A surface Ti atom (bonded to 5 O, and to Cl of the adsorbate; 1.6 Å below the adsorbate-free surface's top heavy atom; one of 2 alike) beside intact adsorbed SiHCl3 on OH-terminated anatase TiO₂(001) (4.7 terminal OH nm⁻²) (adsorbed at a surface density of 0.78 × 10¹⁴ per cm²) was studied in PBEsol ΔSCF on r2SCAN+rVV10 geometries (remark: its lab check passed, but had no case like this; the real surface's full reconstruction is left out; its calibration, in a metal, may not carry over; less sure for a transition metal in a compound), where its Ti 2p3/2 core ionization energy (relative to the vacuum level of the surface with no adsorbate, calibrated using one experimental peak) equals 463.00 eV.